Q: What does GLLB-SC give for ZrHfSi₂O₈ (I4̄)?
A: The hole conductivity effective mass (directional harmonic mean) is 1.461 mₑ.

Q: What does PBE+U give for SbFeO₃ (R3c)?
A: The formation energy per atom is -1.7 eV per atom.